## Si: silicon with 3 Si added, in charge state +2, structure 0ae9ef
PBEsol results
energy difference ΔE with respect to the starting configuration: 0.90 eV

## BN: monolayer hexagonal BN with 2 N removed, structure 951b6f
PBEsol results
energy difference ΔE with respect to the starting configuration: 1.48 eV